Simulation summary

Compound	Symmetry	Case	Theory	Theoretical bandgap [eV]
Mo3W2HfN6	P-3m1, No. 164	4 GPa	GGA-PBE	0.00
NbRu	R-3m	-	r²SCAN	0.00